First-principles data

PET-OMAD-S (machine-learned potential) predicts that Cl_S (site 1 of 4) in SnW₃S₄Se₄ (Pm) (1 in 8) (remark: doubtful: it includes the strain energy of another functional's geometry) has a substitutional energy of 1.0 eV.